{"formula": "Th4C3N", "sg": "Pm-3m", "xc": "anisotropic Eliashberg theory in PBEsol", "anisotropic Eliashberg Tc [K]": 7.7}